Computed values

According to GGA-PBEsol, the (112̄0) surface plane of wurtzite indium mononitride (film thickness 10.7 Å) has a calculated smallest direct gap of 0.409 eV. In experiments on bulk InN (P63mc), the band gap is 0.68 eV (300 K, direct).
According to r²SCAN, the (112̄0) surface plane of rhombohedral Al₂PSb (R3m) (film thickness 4.1 Å) has an ionization energy of 5.79 eV.
According to GGA-PBEsol, the (111) surface of Co (Fm-3m) (6.0 Å film) has a density of states within about 0.2 eV of the Fermi level of 1.296 states/eV per atom, a spin polarisation near the Fermi level of -77.47 % and a largest spin moment on one atom of 1.678 μB.
At the MACE-MPA-0 (machine-learned potential) level, the (001) surface plane of tetragonal MoW₂ (I4/mmm) (film thickness 18.9 Å) shows a surface energy of 3.99 J/m2.
At the HSE06@PBE level, the (110) surface plane of zinc-blende boron nitride (film thickness 16.7 Å) shows an ionization energy of 7.62 eV.
According to r2SCAN+rVV10, rhombohedral Ge₅SiSn₂ (R3m) has a density of states within about 0.4 eV of the Fermi level of 0.061 states/eV per atom.
At the GGA-PBEsol level, a neutral Hf vacancy defect in hexagonal HfZr (P6̄m2) (Zr-rich limit, 36-atom supercell) shows a formation energy of 2.29 eV.
At the GGA-PBEsol level, a neutral Ta vacancy defect in pyrochlore cadmium pyrotantalate (periodic cell with 44 atoms) shows a mean outward shift of the defect site's first shell of neighbours of 0.411 Å and a largest shift of a host atom of 0.792 Å.
According to r²SCAN, ZrSi2 (C2/c) has a lattice constant a of 3.688 Å, a lattice constant b of 14.88 Å and a lattice constant c of 3.663 Å.
According to LDA, Cl at the S position (next to 1 Hg and 3 Mg) in rhombohedral HgMgS₂ (R3m) (substituted fraction x = 1/14) (remark: doubtful: it includes the strain energy of another functional's geometry) has a substitution energy of 0.55 eV.
At the PET-OMat-S (machine-learned potential) level, the (100) surface of Co2GeSi (P21) (13.4 Å film) shows a surface energy of 1.40 J/m2.
According to PBEsol+D3(BJ), orthorhombic Mg₂Na₄SSe₃ (Fmm2) has an energy of mixing from Na2MgSe2 and Na2MgS2 in the P-4m2 structure of 0.603 meV/atom.
At the GGA-PBE level, the (112̄0) surface plane of rhombohedral C₄Si₃Sn (R3m) (film thickness 4.8 Å) shows a work function of 4.95 eV.
According to HSE, the (10-10) surface of wurtzite AlP (P63mc) (16.8 Å film) (remark: doubtful: the step to a band edge, which was taken from another method's bands, may not hold here) has an electron affinity of 3.59 eV.
According to r2SCAN+rVV10, the (010) surface plane of orthorhombic In₃P₂Sb (Imm2) (film thickness 13.1 Å) (remark: doubtful: it includes the strain energy of another functional's geometry) has a surface energy of 0.80 J/m2.
At the GGA-PBE level, tetragonal Ga₂InSn₃ (I4̄m2) shows a formation energy of 0.08 eV/atom.
According to PET-OMat-S (machine-learned potential), H substituting for C (site 1 of 3) in SiC7 (P-42m) (under +0.8% of biaxial strain in the (001) plane, 1 in 28) has a substitution energy of 0.31 eV.
According to HSE06@PBE, the (112̄0) surface plane of trigonal MgSSeZn (P3m1) (film thickness 6.0 Å) has an electron affinity of 3.07 eV.
At the r²SCAN level, the (100) surface plane of T′-lanthanum copper oxide (I4/mmm) (film thickness 7.9 Å) (remark: doubtful) shows a density of states within about 0.2 eV of the Fermi level of 0.345 states/eV per atom.
According to LDA, Ga2Al2N3As (Cm) has a lattice constant a of 12.30 Å, a lattice constant b of 3.316 Å, a lattice constant c of 5.734 Å and a β of the conventional cell of 116.6 °.
At the r²SCAN level, the (11-20) surface of GeSi3 (P3m1) (15.6 Å film, hydrogen-capped) shows a surface energy relative to the bulk and H2 molecules of 0.194 J/m².
According to GGA-PBE, K at the Ba position in rhombohedral BaF₄Sr (R3̄m) (substituted fraction x = 1/4) has a largest spin moment on one atom of 0.109 μB.
According to GGA-PBE, a neutral Ge vacancy defect (site 1 of 4) in trigonal CGe₂Si₃ (P3m1) (periodic cell with 36 atoms) (remark: doubtful) has a net spin moment of the cell of 0.143 μB and a largest spin moment on one atom of 0.007 μB.
According to PBE+D3(BJ), a two-dimensional crystal of tetragonal AlI₂Pd₅ (I4/mmm) (1-layer) has a mean distance to the nearest neighbour of 2.698 Å, a height between the outermost atoms of 7.316 Å and a lattice constant a of 4.016 Å.